Simulation summary

formula  case  functional  remark  ⁷¹Ga C_Q [MHz]
amorphous InGaZnO4 generated with a cooling rate of 270 K/ps  Ga atom (bonded to 4 O; 2.91 Å from the defect) at interstitial H (charge +1; as a hydroxyl; nearest metals Ga at 2.4 Å, Ga at 2.6 Å, In at 2.7 Å, In at 2.8 Å and Ga at 2.9 Å)  HSE06 on r²SCAN geometries  such values missed their lab check; a learned potential made the glass  30.7